Calculated properties

r²SCAN gives a neutral Pd vacancy in PdSnSe3 (C2/m) (30-atom cell, from the pure elements) (remark: doubtful: it includes the strain energy of another functional's geometry) a formation energy of 2.25 eV.
mBEEF predicts that a neutral Ru-on-Pt antisite in Al4PtCo2Ru (R-3m) (pure-element reservoirs, 32-atom supercell) (remark: doubtful: it includes the strain energy of another functional's geometry) has a formation energy of 0.16 eV.
HSE gives a neutral Ga self-interstitial in AlGa3Au4Sr2 (P-4m2) (pure-element reservoirs, 30-atom supercell) (remark: doubtful: it includes the strain energy of another functional's geometry) a formation energy of 1.30 eV.
GGA-PBEsol gives a neutral Ne interstitial in CaBa3 (P4/mmm) (32-atom simulation cell, Ca-rich chemical potentials) a formation energy of 1.08 eV.
GGA-PBEsol predicts that a neutral Si vacancy defect (site 3 of 4) in SnSi7Ge8 (Amm2) (pure-element reservoirs, 48-atom supercell) (remark: doubtful: it relaxed to a cell whose proportions differ from the given one's by over 8%) has a formation energy of 2.63 eV.
PET-OMAD-S (machine-learned potential) predicts that a neutral La vacancy defect in Sn3La4 (I-43d) (28-atom simulation cell, Sn-rich chemical potentials) has a formation energy of 1.00 eV.
r²SCAN predicts that a neutral Cs vacancy defect in GaCsP (Immm) (pure-element reservoirs, 30-atom supercell) has a formation energy of 1.91 eV.
r²SCAN gives a neutral Pt-on-La antisite (site 6 of 7) in Pt4RuLa7 (Cm) (pure-element reservoirs, 36-atom supercell) a formation energy of 1.28 eV.